RPA gives stibnite Sb2S3 (Pnma) (on the r2SCAN+rVV10 structure) a ΔHf of -0.31 eV atom⁻¹. In experiments on Sb2S3 (Pnma), the formation enthalpy is -36 kcal/mol (298 K).
DFT-LDA predicts that Zn2CaP2 (#164) has a ΔHf of -0.75 eV atom⁻¹.